DFT results

Task: estimate the DFT-r2SCAN result for D023 ZrAl3 (I4/mmm).
Answer: DOS within ~0.4 eV of E_F 0.252 states/eV per atom

Q: What does rev-vdW-DF2 give for 1T-NbTe2?
A: The DOS within ~0.4 eV of E_F is 0.619 states/eV per atom.

Task: estimate the OFR2 result for orthorhombic VCrW6 (#59) (2/2 superlattice).
Answer: DOS within ~0.4 eV of E_F 0.506 states/eV per atom

Task: estimate the DFT-HSE06 result for rhombohedral AgInS2 (#160).
Answer: DOS within ~0.4 eV of E_F 0.090 states/eV per atom

Task: estimate the r2SCAN+rVV10 result for tetragonal Zr8FeNiCo2 (#89) (1/1 superlattice).
Answer: DOS within ~0.4 eV of E_F 1.062 states/eV per atom

Task: estimate the DFT-PBEsol result for Y2Ag2SiGe (P-3m1) (2 + 2 superlattice) (remark: doubtful: the k-mesh, or the interpolation on it, may be too coarse).
Answer: DOS within ~0.4 eV of E_F 0.374 states/eV per atom

Task: estimate the SCAN result for rhombohedral PtWSe4 (#166) (1/1 superlattice).
Answer: DOS within ~0.4 eV of E_F 0.287 states/eV per atom

Task: estimate the rSCAN result for Hf2Ru (P4/mmm).
Answer: DOS within ~0.4 eV of E_F 0.679 states/eV per atom

Task: estimate the r2SCAN+SOC result for tetragonal Sc2AuCd (#123).
Answer: DOS within ~0.4 eV of E_F 0.754 states/eV per atom

Task: estimate the DFT-HSE06 result for cubic V6AlGa (#200) (1/1 superlattice).
Answer: DOS within ~0.4 eV of E_F 0.678 states/eV per atom, spin polarization near the Fermi level -46.71 % and highest spin moment of any atom 0.548 μB

Q: What does rVV10 give for TaNbS4 (P-3m1) (4 + 4 superlattice)?
A: The DOS within ~0.4 eV of E_F is 0.693 states/eV per atom.

Task: estimate the r2SCAN+SOC result for cubic BaScN3 (#221).
Answer: DOS within ~0.4 eV of E_F 1.064 states/eV per atom